Q: What does harmonic transition-state theory on RPBE//rev-vdW-DF2 give for the reaction Si3H8* + F* → SiH3SiH2SiH2* + HF* on Si-terminated NbSi2(10-12) precovered with 16.3 F per nm² (1.53 nm² cell) (remark: the surface itself rearranges; the layer rearranges into a lower form than its reference; it may split as it lands; the layer rearranges into a higher form than its reference, and a lower one may exist; the layer has a lower arrangement that the search missed; may include a further rebuilding of the surface)?
A: The common logarithm of the rate constant of the forward reaction in s⁻¹ per site, at 200 °C and unit coverages is -8.0, the common logarithm of the rate constant of the forward reaction in s⁻¹ per site, at 300 °C and unit coverages is -4.5 and the common logarithm of the rate constant of the forward reaction in s⁻¹ per site, at 400 °C and unit coverages is -2.0.

Q: What does harmonic transition-state theory on r²SCAN+rVV10//rev-vdW-DF2 give for the reaction SiH2Cl2* → SiH2Cl* + Cl* on Ni/Si-terminated NiSi(111) precovered with 0.6 iPr-dad per nm² (1.54 nm² cell, iPr-dad: 1,4-diisopropyl-1,4-diazabutadiene) (remark: the same calculation in rev-vdW-DF2 missed its lab check on clean surfaces' barriers; the path may rise further; only an estimate, as no saddle converged)?
A: The log10 k_fwd (s⁻¹) at 200 °C is 11.2, the log10 k_fwd (s⁻¹) at 300 °C is 11.3, the log10 k_fwd (s⁻¹) at 400 °C is 11.4, the log10 of the backward rate constant in site⁻¹ s⁻¹ at 300 °C and unit coverages is -2.4 and the decadic logarithm of the reactive sticking coefficient at 300 °C in the absence of blocking by the layer is -0.6.

Q: What does harmonic transition-state theory on RPBE//rev-vdW-DF2 give for the reaction Ru(Me-amd)2(CO)2* → Ru(Me-amd)2(CO)* + CO* on Al-terminated RuAl(100) precovered with 14.9 Al per nm² (1.61 nm² cell, Me-amd: N,N'-dimethylacetamidinate) (remark: the surface itself rearranges; the saddle has no imaginary mode on a rigid slab; the layer is metastable; an earlier saddle may be higher; may be too fast, as any rise to the separated fragments isn't counted; the reactant is unbound in this method, so this means little)?
A: The log10 k_fwd (s⁻¹) at 200 °C is -8.7, the log10 k_fwd (s⁻¹) at 300 °C is -5.2 and the log10 k_fwd (s⁻¹) at 400 °C is -2.7.

Q: What does harmonic transition-state theory on optB88-vdW//rev-vdW-DF2 give for WOCl4* → WCl4* + O* on W-precovered, Si-terminated tetragonal WSi2(112) (18.5 W/nm²) (1.24 nm² cell) (remark: the same calculation in rev-vdW-DF2 missed its lab check on clean surfaces' barriers; an adsorbed state may be short-lived; it may split as it lands; the barrier may be far too high, as the path may not begin at the reactant's lowest pose; the saddle has no imaginary mode on a rigid slab; the layer is metastable; may be too fast, as any rise to the separated fragments isn't counted; further bonds break past the saddle)?
A: The log10 k_fwd (s⁻¹) at 200 °C is 6.0, the log10 k_fwd (s⁻¹) at 300 °C is 7.2 and the log10 k_fwd (s⁻¹) at 400 °C is 8.0.

Q: What does harmonic transition-state theory on optB88-vdW//rev-vdW-DF2 give for H2O_ads + O_ads → 2 OH_ads on Ru(10-15) pre-covered with 8.9 O per nm² (1.35 nm² cell) (remark: the same calculation in rev-vdW-DF2 missed its lab check on clean surfaces' barriers; the layer rearranges into a higher form than its reference, and a lower one may exist; the search may have missed a lower arrangement of the layer)?
A: The common logarithm of the rate constant of the forward reaction in s⁻¹ per site, at 200 °C and unit coverages is 9.3, the common logarithm of the rate constant of the forward reaction in s⁻¹ per site, at 300 °C and unit coverages is 9.9, the common logarithm of the rate constant of the forward reaction in s⁻¹ per site, at 400 °C and unit coverages is 10.3 and the log10 of the backward rate constant in site⁻¹ s⁻¹ at 300 °C and unit coverages is 8.8.

Task: estimate the harmonic transition-state theory on optB88-vdW//rev-vdW-DF2 result for the reaction SiF3CH3* → SiF2CH3* + F* on Si-terminated HfSi(210) (axes b < c < a) (remark: the same calculation in rev-vdW-DF2 missed its lab check on barriers; DFT didn't follow the whole path).
Answer: log10 k_fwd (s⁻¹) at 200 °C 8.2, log10 k_fwd (s⁻¹) at 300 °C 9.0, log10 k_fwd (s⁻¹) at 400 °C 9.5, log10 of the backward rate constant in site⁻¹ s⁻¹ at 300 °C and unit coverages 3.8 and log10 γ at 300 °C, γ = reaction probability per gas-surface collision -1.7

Task: estimate the harmonic transition-state theory on rev-vdW-DF2 result for the dissociation of adsorbed NO into adsorbed N and O on Ir(100) (remark: this method missed its lab check on barriers).
Answer: log10 k_fwd (s⁻¹) at 200 °C 9.9, log10 k_fwd (s⁻¹) at 300 °C 10.3, log10 k_fwd (s⁻¹) at 400 °C 10.6 and log10 of the backward rate constant in site⁻¹ s⁻¹ at 300 °C and unit coverages 4.1

Q: What does harmonic transition-state theory on r²SCAN+rVV10//rev-vdW-DF2 give for the elementary reaction ZrI4(ads) + AlCl2(ads) → AlCl2I(ads) + ZrI3(ads) on the Al-terminated (110) surface of ZrAl3 (D0_23) (remark: the same calculation in rev-vdW-DF2 missed its lab check on barriers)?
A: The common logarithm of the rate constant of the forward reaction in s⁻¹ per site, at 200 °C and unit coverages is 7.9, the common logarithm of the rate constant of the forward reaction in s⁻¹ per site, at 300 °C and unit coverages is 8.7, the common logarithm of the rate constant of the forward reaction in s⁻¹ per site, at 400 °C and unit coverages is 9.2 and the log10 of the backward rate constant in site⁻¹ s⁻¹ at 300 °C and unit coverages is 10.2.

Task: estimate the harmonic transition-state theory on r²SCAN+rVV10//rev-vdW-DF2 result for the reaction Si3H8* → SiH3SiH2SiH2* + H* on Si-terminated NiSi2(111) precovered with 5.2 CH2CHCH2 per nm² (1.15 nm² cell) (remark: the same calculation in rev-vdW-DF2 missed its lab check on clean surfaces' barriers; the surface itself rearranges; the layer has a lower arrangement that the search missed; the search may have missed a lower arrangement of the layer; the barrier may be too low, as DFT didn't follow the whole path).
Answer: log10 k_fwd (s⁻¹) at 200 °C -7.5, log10 k_fwd (s⁻¹) at 300 °C -4.1, log10 k_fwd (s⁻¹) at 400 °C -1.7 and log10 of the backward rate constant in site⁻¹ s⁻¹ at 300 °C and unit coverages -6.1

Task: estimate the harmonic transition-state theory on RPBE//rev-vdW-DF2 result for the reaction Rh(CH2CHCHCH2)(Cp)* → Rh(CH2CHCCH2)(Cp)* + H* on Rh(111) precovered with 5.7 NH per nm² (1.57 nm² cell) (remark: an adsorbate's ring lies on the surface, and has nearly left its metal; an adsorbed state may be short-lived; may be too fast, as any rise to the separated fragments isn't counted; the reactant is unbound in this method, so this means little).
Answer: log10 k_fwd (s⁻¹) at 200 °C -2.0, log10 k_fwd (s⁻¹) at 300 °C 0.6 and log10 k_fwd (s⁻¹) at 400 °C 2.4

Task: estimate the harmonic transition-state theory on RPBE//rev-vdW-DF2 result for the reaction Ti(CH3)2Cp2* → Ti(CH2)(CH3)Cp2* + H* on Si-terminated C54-TiSi2(111) precovered with 8.8 Si per nm² (1.82 nm² cell) (remark: a pose with a barely broken bond is lower; an adsorbed state may be short-lived; the search may have missed a lower arrangement of the layer; only an estimate, as no saddle converged; may be too fast, as any rise to the separated fragments isn't counted; the reactant is unbound in this method, so this means little).
Answer: log10 k_fwd (s⁻¹) at 200 °C 4.5, log10 k_fwd (s⁻¹) at 300 °C 5.7 and log10 k_fwd (s⁻¹) at 400 °C 6.6

Q: What does harmonic transition-state theory on rev-vdW-DF2 give for the reaction Cu(hfac)(cod)* → Cu(hfac)* + cod* on Al/Cu-terminated θ-CuAl2(101) (cod: 1,5-cyclooctadiene, hfac: hexafluoroacetylacetonate) (remark: this method missed its lab check on barriers; it probably has a faster way to split)?
A: The log10 k_fwd (s⁻¹) at 200 °C is 9.0, the log10 k_fwd (s⁻¹) at 300 °C is 9.8, the log10 k_fwd (s⁻¹) at 400 °C is 10.4, the log10 of the backward rate constant in site⁻¹ s⁻¹ at 300 °C and unit coverages is 5.4 and the log10 γ at 300 °C, γ = reaction probability per gas-surface collision is 0.0.

Task: estimate the harmonic transition-state theory on rev-vdW-DF2 result for the reaction NH* + O* → OH* + N* on Si-terminated CoSi2(111) precovered with 9.9 N per nm² (1.12 nm² cell) (remark: this method missed its lab check on clean surfaces' barriers; the surface itself rearranges; the layer rearranges into a higher form than its reference, and a lower one may exist; an adsorbed state may be short-lived; the program warned about an electronic state; may include a further rebuilding of the surface; a lower minimum lies just before the saddle).
Answer: common logarithm of the rate constant of the forward reaction in s⁻¹ per site, at 200 °C and unit coverages 13.0, common logarithm of the rate constant of the forward reaction in s⁻¹ per site, at 300 °C and unit coverages 13.1 and common logarithm of the rate constant of the forward reaction in s⁻¹ per site, at 400 °C and unit coverages 13.1

Q: What does harmonic transition-state theory on rev-vdW-DF2 give for the reaction Pt(CH3)2(cod)* + O* → Pt(cyclo[CH2CH2CHCHCH2CHCHCH])(CH3)2* + OH* on Pt(111) (cod: 1,5-cyclooctadiene) (remark: this method missed its lab check on barriers)?
A: The common logarithm of the rate constant of the forward reaction in s⁻¹ per site, at 200 °C and unit coverages is 3.9, the common logarithm of the rate constant of the forward reaction in s⁻¹ per site, at 300 °C and unit coverages is 5.6 and the common logarithm of the rate constant of the forward reaction in s⁻¹ per site, at 400 °C and unit coverages is 6.8.

Task: estimate the harmonic transition-state theory on r²SCAN+rVV10//rev-vdW-DF2 result for the reaction Ni(Me-amd)* → Ni* + Me-amd* on Al-terminated Ni2Al3(10-11) (Me-amd: N,N'-dimethylacetamidinate) (remark: the same calculation in rev-vdW-DF2 missed its lab check on barriers).
Answer: log10 k_fwd (s⁻¹) at 200 °C 4.7, log10 k_fwd (s⁻¹) at 300 °C 6.1, log10 k_fwd (s⁻¹) at 400 °C 7.0 and log10 of the backward rate constant in site⁻¹ s⁻¹ at 300 °C and unit coverages 4.6

Task: estimate the harmonic transition-state theory on optB88-vdW//rev-vdW-DF2 result for the reaction cyclo[CH(CH3)CH2CH2CH2CH2]* → cyclo[C(CH3)CH2CH2CH2CH2]* + H* on Hf/N-terminated HfN(100) (remark: the same calculation in rev-vdW-DF2 missed its lab check on barriers).
Answer: log10 k_fwd (s⁻¹) at 200 °C -3.4, log10 k_fwd (s⁻¹) at 300 °C -0.7, log10 k_fwd (s⁻¹) at 400 °C 1.2, log10 of the backward rate constant in site⁻¹ s⁻¹ at 300 °C and unit coverages -3.8 and log10 γ at 300 °C, γ = reaction probability per gas-surface collision -11.0

Q: What does harmonic transition-state theory on RPBE//rev-vdW-DF2 give for the reaction Al(CH3)2Cl* → Al(CH3)Cl* + CH3* on Al-terminated γ-TiAl(110) precovered with 8.8 Cl per nm² (1.37 nm² cell) (remark: the surface itself rearranges; the layer rearranges into a lower form than its reference; an adsorbed state may be short-lived; the layer has a lower arrangement that the search missed; the barrier may be far too high, as the path may not begin at the reactant's lowest pose; the saddle has no imaginary mode on a rigid slab; counts from the reactant's rearranged layer; the top may be too high, as its layer is in a higher form than the reactant's; the search may have missed a lower arrangement of the layer; may include a further rebuilding of the surface; the layer is metastable; the saddle is mainly another motion than the bond's breaking; may be too fast, as any rise to the separated fragments isn't counted; the reactant is unbound in this method, so this means little)?
A: The log10 k_fwd (s⁻¹) at 200 °C is -26.5, the log10 k_fwd (s⁻¹) at 300 °C is -20.2 and the log10 k_fwd (s⁻¹) at 400 °C is -15.8.

Task: estimate the harmonic transition-state theory on r²SCAN+rVV10//rev-vdW-DF2 result for the surface reaction Ta(CH3)3Cl2(a) → Ta(CH3)3Cl(a) + Cl(a) on the Al termination of Al3Ta(110) in the presence of 17.2 preadsorbed Al atoms per nm² (1.4 nm² cell) (remark: the same calculation in rev-vdW-DF2 missed its lab check on clean surfaces' barriers; may be too fast, as any rise to the separated fragments isn't counted).
Answer: log10 k_fwd (s⁻¹) at 200 °C 8.8, log10 k_fwd (s⁻¹) at 300 °C 9.4, log10 k_fwd (s⁻¹) at 400 °C 9.9 and log10 γ at 300 °C, γ = reaction probability per gas-surface collision -4.0

Task: estimate the harmonic transition-state theory on r²SCAN+rVV10//rev-vdW-DF2 result for the elementary step Mo(C6H6)2* → Mo(C6H6)* + C6H6* on Mo(321) at an H precoverage of 10.8 nm⁻² (1.67 nm² cell) (remark: the same calculation in rev-vdW-DF2 missed its lab check on clean surfaces' barriers; an adsorbate's ring lies on the surface, and has nearly left its metal; no saddle, and the path may rise further; may be too fast, as any rise to the separated fragments isn't counted).
Answer: log10 k_fwd (s⁻¹) at 200 °C 8.9, log10 k_fwd (s⁻¹) at 300 °C 9.6 and log10 k_fwd (s⁻¹) at 400 °C 10.2

Task: estimate the harmonic transition-state theory on RPBE//rev-vdW-DF2 result for the reaction Mo(PF3)6* → Mo(PF3)5* + PF3* on Si-terminated tetragonal MoSi2(112) precovered with 2.4 Cl per nm² (1.65 nm² cell) (remark: may be too fast, as any rise to the separated fragments isn't counted; the reactant is unbound in this method, so this means little).
Answer: log10 k_fwd (s⁻¹) at 200 °C -3.5, log10 k_fwd (s⁻¹) at 300 °C -0.5 and log10 k_fwd (s⁻¹) at 400 °C 1.6

Q: What does harmonic transition-state theory on optB88-vdW//rev-vdW-DF2 give for the reaction Al(CH3)* → Al* + CH3* on Al/Cu-terminated η2-CuAl(001) (axes b < c < a) (remark: the same calculation in rev-vdW-DF2 missed its lab check on barriers)?
A: The log10 k_fwd (s⁻¹) at 200 °C is 7.8, the log10 k_fwd (s⁻¹) at 300 °C is 8.5, the log10 k_fwd (s⁻¹) at 400 °C is 9.0 and the log10 of the backward rate constant in site⁻¹ s⁻¹ at 300 °C and unit coverages is 7.6.

Task: estimate the harmonic transition-state theory on rev-vdW-DF2 result for dissociation of adsorbed MoOBr2 into MoOBr* and Br* on Si-terminated Mo5Si3(110) (remark: this method missed its lab check on barriers).
Answer: log10 k_fwd (s⁻¹) at 200 °C 3.0, log10 k_fwd (s⁻¹) at 300 °C 4.9, log10 k_fwd (s⁻¹) at 400 °C 6.1 and log10 of the backward rate constant in site⁻¹ s⁻¹ at 300 °C and unit coverages 3.2

Task: estimate the harmonic transition-state theory on r²SCAN+rVV10//rev-vdW-DF2 result for the surface reaction Al(CH2CHCH2)(CH3)2_ads → Al(CH2CHCH2)(CH3)_ads + CH3_ads on NiAl(100), Al termination (remark: the same calculation in rev-vdW-DF2 missed its lab check on barriers).
Answer: log10 k_fwd (s⁻¹) at 200 °C 9.9, log10 k_fwd (s⁻¹) at 300 °C 10.4, log10 k_fwd (s⁻¹) at 400 °C 10.8, log10 of the backward rate constant in site⁻¹ s⁻¹ at 300 °C and unit coverages 7.1 and log10 γ at 300 °C, γ = reaction probability per gas-surface collision 0.0